First-principles data

formula; functional; interfacial energy per unit area (γ_int) [J/m2]
Pd on AlSb(001); r2SCAN; -2.40
Ru on SiGe(100); r2SCAN; -0.163
Au on ZnS(110); r2SCAN; 1.05
Be on GaP(100); r2SCAN; 1.60